According to HISS, Ge on Si's site next to a vacancy of N in beta-Si3N4 (P63/m) (on the N site with 3 Si neighbours at a mean 1.73 Å, net spin 0 μB at charge +1 and 1 μB at charge 0, in a metastable form at charge +1) (remark: such values missed their lab check) has an emission bandwidth at 0 K for electron capture by a center of charge +1 of 0.65 eV and an emission FWHM at 0 K for hole capture in charge state 0 of 0.54 eV.